DFT results

optB88-vdW//r2SCAN+rVV10 gives the reaction C4H10N* → C4H9* + HN* at a full inhibitor layer of butylamine (bound by BuNH2 → C4H10N* + ½ H2; 5.9 per nm²) on clean Mo(110) (1.54 nm² cell) (remark: r2SCAN+rVV10 missed its lab check on layers' densities and losses) a barrier height of 1.34 eV.